decomposition of adsorbed Mo(NH₃)Cl₂ to adsorbed MoCl₂ and NH₃ over the Mo/N-terminated (001) surface of β-Mo₂N | rev-vdW-DF2 | d(Mo–N) at the transition state for the bond being cleaved 2.69 angstrom | TS imaginary mode frequency with a frozen slab (absolute value) 102 1/cm | net atomic Bader charges summed over the adsorbate in the transition state -0.53 e | ZPVE correction to the forward barrier height -0.07 eV
the reaction Mo((CH3)3CN)2(N(CH3)2)2* → Mo((CH3)3CN)(N(CH3)2)2* + (CH3)3CN* on Mo(110) precovered with 24.0 B per nm², 1.75 nm² cell | rev-vdW-DF2 (remark: the saddle has no imaginary mode on a rigid slab; the surface itself rearranges; the search may have missed a lower arrangement of the layer; DFT didn't follow the whole path) | d(Mo–N) at the transition state for the bond being cleaved 3.68 angstrom | net atomic Bader charges summed over the adsorbate in the transition state -1.20 e
reaction Mo(CH3C(CH2)(CH3)N)((CH3)3CN)(N(CH3)2)2* → Mo((CH3)3CN)(N(CH3)2)2* + CH3C(CH2)(CH3)N* on Si-terminated tetragonal MoSi2(112) | rev-vdW-DF2 (remark: the barrier may be far too high, as the path may not begin at the reactant's lowest pose) | d(Mo–N) at the transition state for the bond being cleaved 3.19 angstrom | TS imaginary mode frequency with a frozen slab (absolute value) 74 1/cm | net atomic Bader charges summed over the adsorbate in the transition state -2.65 e | ZPVE correction to the forward barrier height 0.00 eV
reaction Mo(CH3NCH2)(N(CH3)2)* → Mo(N(CH3)2)* + CH3NCH2* on Si-terminated Mo3Si(110) | rev-vdW-DF2 | d(Mo–N) at the transition state for the bond being cleaved 3.11 angstrom | TS imaginary mode frequency with a frozen slab (absolute value) 52 1/cm | net atomic Bader charges summed over the adsorbate in the transition state -0.60 e | ZPVE correction to the forward barrier height -0.08 eV